Calculated properties

Compound	Case	Theory	Remark	Shortest oxygen-ruthenium distance [Å]	Mean Bader charge QB per O impurity atom [e]	Mean volume of the Voronoi polyhedra centred on solute oxygen atoms [Å3]
oxygen at the asymmetric (8 -9 1 5)/(4 -3 -1 -15) grain boundary with 86° misorientation in hexagonal close-packed ruthenium	lowest arrangement found, 3.86 solute atoms per nm²	r²SCAN	the solute changed the boundary's structure; a lower structure may exist	1.97	-0.98	11.8